{"formula": "Ga2O3 with an amorphous structure", "case": "O atom (bonded to 3 Ga at 1.90 to 1.92 Å), defect-free, quenched sample 7", "xc": "HSE06 on r²SCAN geometries", "remark": "such values missed their lab check; a learned potential made the glass", "¹⁷O quadrupole coupling C_Q (eQV_zz/h) [MHz]": 5.68}
{"formula": "Rh", "sg": "Fm-3m", "case": "free-standing 1.14 nm thick (100) film, 6 atomic layers, with 6.9 Cl atoms/nm² adsorbed in an ordered layer on the top face, 300 K, current along [011]", "xc": "DFT (r2SCAN)", "remark": "not checked against measurements; magnetic here, unlike the bulk, perhaps spuriously; functionals differ widely on its moments", "ballistic conductance per unit width at E − EF = -0.2 eV [G₀/nm]": 19.6, "ballistic conductance per unit width at E − EF = -0.1 eV [G₀/nm]": 19.1, "ballistic conductance per unit width at E − EF = +0.1 eV [G₀/nm]": 19.4, "ballistic conductance per unit width at E − EF = +0.2 eV [G₀/nm]": 19.4}
{"formula": "hydrogen interstitial close to the amorphous La2O3/amorphous SiO2 interface", "case": "5.5 Å into the amorphous La2O3 from interface 1, bonded to 1 La + 1 O at charge +2, bonded to 4 La at charge -1", "xc": "DFT (r2SCAN)", "remark": "one site in one model; one charge is only metastable; the glass itself may hold the carrier; includes a wider rearrangement of the stack; not converged with the cell's size; its depth differs with its charge; the same calculation in HSE06 missed its lab check", "Fermi level above the amorphous La2O3 VBM at which charge states +2 and +1 have equal formation energy [eV]": -0.31}
{"formula": "normal In-O bond in the near-interface region of Al2O3 on cation-terminated In0.5Ga0.5As(001)", "case": "0.5 Å into the amorphous Al2O3 from interface 1, the upper cation-terminated (001) face of In0.5Ga0.5As against Al2O3, total charge 0, reaction: among the atoms of In-O + H2, a step that breaks As-In, As-In, Ga-O, In-O and H-H and forms In-O, In-O, Ga-H and O-H", "xc": "r²SCAN+rVV10", "remark": "one path at one site in one model; not checked against measurements", "initial-state energy on the reaction path, measured from the bare neutral site and isolated H2 [eV]": 0.41}
{"formula": "an N dangling bond (backed by two Si and one Ga) with added F near the interface of Si3N4 on the polar faces of GaN", "case": "1.3 Å into the amorphous Si3N4 from interface 1, the Ga face, (0001), of GaN against Si3N4", "xc": "TASK", "remark": "one site in one model; one charge is only metastable; the glass itself may hold the carrier; a lower structure may be missing; the passivant also bonds to other atoms; the passivant doesn't stay bonded at the defect; the defect moves or rebonds away from this site; the same calculation in HSE06 missed its lab check", "Fermi level position above the GaN VBM where the stable charge state changes between 0 and -1 [eV]": -0.53}
{"formula": "InGaZnO4", "sg": "P2/m", "case": "W on In's site next to Zn on Ga's site, with its cations ordered, on the In site with 6 O neighbours at a mean 2.19 Å, net spin 0 μB at charge +2 and 1 μB at charge +1", "xc": "DD-r²SCAN", "remark": "such values missed their lab check", "vertical electron photoionization energy of the defect in charge state +1 [eV]": 2.44, "vertical emission energy for radiative capture of a hole by the defect in charge state +1 [eV]": 1.64, "vertical excitation energy from the VBM to the defect level, initial charge state +2 [eV]": 4.07}
{"formula": "amorphous In-Ga-Zn oxide (In:Ga:Zn = 1:4:1)", "case": "Ga atom (bonded to 4 O; 2.93 Å from the defect) at an O vacancy holding two H (charge +2; as one H on metal and a hydroxyl; the missing O was bonded to 1 In, 1 Ga and 2 Zn; nearest metals Zn at 1.9 Å, Zn at 2.0 Å, Ga at 2.2 Å, In at 2.4 Å and Ga at 3.5 Å)", "xc": "HSE06 on r²SCAN geometries", "remark": "such values missed their lab check; a learned potential made the glass; the structure isn't a minimum in HSE06", "C_Q(⁷¹Ga) [MHz]": 20.0}
{"formula": "corundum (Al2O3)", "case": "substitutional lanthanum impurity at the aluminum site paired with a substitutional calcium impurity at the aluminum site (La_Al–Ca_Al), in its lowest form at each charge", "xc": "DFT (r2SCAN)", "remark": "the supercell may bias an open shell's anisotropy; not checked against measurements", "lowest eigenvalue of the elastic dipole tensor in charge state 0 (positive for lattice expansion) [eV]": 29.8, "intermediate eigenvalue of the elastic dipole tensor in charge state 0 (positive for lattice expansion) [eV]": 51.2, "maximum eigenvalue of the elastic dipole tensor Pij for q = 0 (positive = expansive) [eV]": 56.8}
{"formula": "a-InGaZnO (In:Ga:Zn = 1:3:6)", "case": "In atom (bonded to 4 O; 3.65 Å from the defect) at an O vacancy with one H 4.0 Å away (charge -1; as H on metal; the missing O was bonded to 2 Ga and 2 Zn; the metals nearest to the vacant site are Ga at 1.3 Å, Zn at 1.8 Å, Zn at 2.0 Å, Zn at 3.1 Å and Ga at 3.6 Å)", "xc": "DFT (r2SCAN)", "remark": "such values missed their lab check, which had only other elements; a learned potential made the glass; metals trap two of the electrons, and in HSE06 such forms are almost never as stable as charge +1; includes a lasting rearrangement of the glass", "¹¹⁵In quadrupolar coupling constant C_Q [MHz]": -225, "ηQ": 0.81}
{"formula": "(100)-oriented Si0.5Ge0.5 with a 2×1 surface whose dimer atoms each carry one H", "case": "etch step (*Ge)2(*SiH)Ge• + Br2(g) → (*Ge)2(*SiH)GeBr + Br(g) (the dangling bond taking Br from Br2), 1.22 nm² cell", "xc": "r²SCAN+rVV10", "remark": "not checked against measurements; one random arrangement of the alloy; other bonds change too; the by-product is still bonded; without the halogen atom's spin-orbit coupling", "reaction energy from separated reactants to adsorbed products [eV]": -2.19}
{"formula": "Ta-doped β-Ga2O3 (C2/m, 2.5% of Ga sites substituted, 9.5×10²⁰ cm⁻³)", "case": "periodic array of neutral dopants, site beside 6 O, at the undoped r2SCAN lattice, site symmetry m, no spin-orbit coupling", "xc": "LAK on r²SCAN geometries", "remark": "not checked against measurements", "EF relative to the CB edge (undoped host, rigid bands, equal number of added electrons) [eV]": 1.024, "electronic density of states at EF from the undoped band structure, rigidly filled with the same number of conduction electrons [per eV per cm³]": 1.7e+21}
{"formula": "one Ti atom filling a single Zr vacancy 1.1 Å beneath the Si-terminated (021) facet of ZrSi2", "case": "axes c < a < b", "xc": "rev-vdW-DF2", "remark": "this method missed its lab check on pure metals", "Ti-for-Zr substitution energy vs. solid titanium and zirconium [eV]": 0.52, "E_segr from a like site at 4.6 Å depth to this site (negative if exothermic) [eV]": -0.04}
{"formula": "rhombohedral LaAlO3", "sg": "R-3c, rhombohedral", "case": "oxygen divacancy (V_O–V_O), charge 0, atom: O with 2 Al at 1.89 to 1.92 Å and 4 La at 2.57 to 2.79 Å, 2.7 Å from the defect", "xc": "HSE06 ΔSCF on r²SCAN geometries", "remark": "such values missed their lab check", "O 1s core-level shift relative to the perfect crystal [eV]": 0.00}
{"formula": "gas-phase oxidative addition of Si2H6 to Ru(CH2CHCH2)2 to form Ru(CH2CHCH2)2(SiH3)2", "xc": "transition-state theory with Eckart tunneling on ωB97M-V//ωB97X-D3(BJ)", "remark": "this method missed its lab check on rates; in ωB97M-V at 300 °C it's limited by collisions, so only an upper bound; overstated, as the saddle lies below the reactants; may be far slower at low pressure", "log10(k∞/cm³ molecule⁻¹ s⁻¹) at 100 °C": -9.5, "log10(k∞/cm³ molecule⁻¹ s⁻¹) at 200 °C": -9.4, "log10(k∞/cm³ molecule⁻¹ s⁻¹) at 300 °C": -9.4, "log10(k∞/cm³ molecule⁻¹ s⁻¹) at 400 °C": -9.4}
{"formula": "a-GaZnO (Ga:Zn = 1:5)", "case": "O atom (bonded to 1 Ga and 2 Zn; 3.04 Å from the defect) at an O vacancy holding one H (charge -1; as H on metal; the missing O was bonded to 4 Zn; nearest metals Zn at 1.9 Å, Zn at 2.0 Å, Zn at 2.1 Å, Zn at 2.2 Å and Zn at 3.4 Å)", "xc": "LAK on r²SCAN geometries", "remark": "such values missed their lab check; a learned potential made the glass; it may ionize in a larger cell; metals trap two of the electrons, and in HSE06 such forms are almost never as stable as charge +1", "¹⁷O quadrupole coupling C_Q (eQV_zz/h) [MHz]": 5.07}
{"formula": "rearranged amorphous HfO2 with F", "case": "recoil ejection of F from the surface, kick along the outward normal to the F atom, which has 1 F-Hf bond to the surface and is outermost, 1.19 nm² cell at 0 K", "xc": "r²SCAN molecular dynamics", "remark": "not checked against measurements; the fragment may still share charge with the slab where its flight was stopped; a learned potential made the glass", "min. recoil energy required for ejection [eV]": 7.83, "Eth(recoil)/E_removal(frozen atoms)": 1.07}
{"formula": "the transition state in the aqueous cleavage of the Si-H bond of Si(SiH3)3-H (a cluster model of silicon) by water", "case": "no further explicit waters, etchant at 1 mol/L, direct path with no adduct; at this point: Si-O forms, Si-H breaks and H transfer", "xc": "ωB97M-V/SMD//B3LYP-D4", "Si–H(leaving group) Wiberg bond index": 0.34, "IAO partial charge of the central Si [e]": 0.34, "IAO-derived partial atomic charge on the H being displaced [e]": -0.34, "Wiberg bond order (WBO) of the forming silicon–oxygen bond": 0.46}
{"formula": "missing O atom with N added, near the boundary of amorphous HfO2 on amorphous InGaZn4O7", "case": "0.2 Å into the amorphous HfO2 from interface 1", "xc": "HISS", "remark": "one site in one model; includes a wider rearrangement of the stack; not checked against measurements", "energy released on binding a free N atom, with the defect in charge state +1 both before and after [eV]": 5.02}
{"formula": "zinc-blende ZnS", "sg": "F-43m, cubic", "case": "B_i migration, path: the lowest for long-range travel, charge +3", "xc": "DFT (r2SCAN)", "remark": "not checked against measurements", "E_mig [eV]": 1.17}
{"formula": "α-In2Se3-type monolayer of GaInS2Se with S-Ga-Se-In-S stacking from the bottom", "case": "the polar form is the one with its fourfold metal below, uniform polarization reversal at fixed lattice, starting with the fourfold metal below and sixfold above, s is the path length over all atoms", "xc": "r²SCAN+rVV10", "remark": "not checked against measurements", "height of the central anion above the average metal height at s = 0.34 Å [Å]": 0.27, "height of the central anion above the average metal height at s = 0.68 Å [Å]": 0.24, "height of the central anion above the average metal height at s = 1.02 Å [Å]": 0.19, "height of the central anion above the average metal height at s = 1.36 Å [Å]": 0.13, "height of the central anion above the average metal height at s = 1.71 Å [Å]": 0.06, "height of the central anion above the average metal height at s = 2.04 Å [Å]": -0.01}
{"formula": "amorphous Ga-Zn oxide (Ga:Zn = 5:1)", "case": "O atom (bonded to 3 Ga; 2.67 Å from the defect) at interstitial H (charge -1; as H on metal; nearest metals Ga at 1.6 Å, Ga at 2.7 Å, Ga at 3.2 Å, Ga at 3.2 Å and Zn at 3.4 Å)", "xc": "DFT (r2SCAN)", "remark": "not checked against measurements; a learned potential made the glass; usually not the lowest form at this charge; includes a lasting rearrangement of the glass; without the cell's charged background, about 0.2 eV higher per unit of positive charge; with the core hole its sign may differ", "initial-state oxygen 1s core-electron binding energy minus its mean value in the film without defects [eV]": 0.40, "defect-induced initial-state shift in the O 1s binding energy of the same atom [eV]": 0.18}
{"formula": "ordered Hf0.5Zr0.5O2", "sg": "Cmmm, orthorhombic", "case": "substitutional rhodium impurity at the zirconium site (Rh_Zr)", "xc": "hybrid DFT (HSE06)", "spectral width of the emission at T = 300 K (e⁻ capture, initial q = 0) [eV]": 0.65}
{"formula": "Cu2Al3", "sg": "P-3m1", "case": "free-standing 0.61 nm diameter [0001] nanowire, 10 atoms per repeat, as Al6Cu4", "xc": "DFT (r2SCAN)", "remark": "not checked against measurements; partly reconstructed from the ideal cut", "excess energy with respect to bulk at 0 K [eV per atom]": 0.917, "surface excess energy based on nominal area at 0 K [J m⁻²]": 1.54}
{"formula": "gas-phase dissociative ionization e⁻ + TeH(OtBu) → Te(OtBu)⁺ + H + 2 e⁻", "xc": "B2GP-PLYP-D3(BJ)//ωB97X-D3(BJ)", "remark": "not checked against measurements", "Eth (thermochemical, 0 K) [eV]": 10.34}